{"formula": "HfAuN", "case": "slab cut parallel to the (010) plane, ~10 Å thick, indexed on the ordered crystal's axes, outermost Au replaced by Ag", "xc": "DFT-r2SCAN", "remark": "doubtful", "DOS near EF (about ±0.2 eV) [states/eV per atom]": 0.314}